{"formula": "2H-WSe2", "case": "Ti_W, 2H polytype, at the measured lattice, charge 0, atom: W with 6 Se at 2.51 to 2.53 Å, 3.3 Å from the defect", "xc": "HSE06 ΔSCF on r2SCAN geometries", "remark": "such values missed their lab check, which had only other elements; the ground state's spin is unsure", "core-level W 4f binding-energy shift (relative to the perfect crystal) [eV]": -0.22}